trigonal Pd2 Se3 Sn1 [P-3m1], (0001)-oriented surface, film thickness 15.0 Å by DFT-PBEsol => density of states within about 0.2 eV of the Fermi level 0.543 states/eV per atom
orthorhombic Pt2 Ru5 [Immm], (010)-oriented surface, film thickness 5.7 Å by DFT (r2SCAN) => density of states within about 0.2 eV of the Fermi level 1.224 states/eV per atom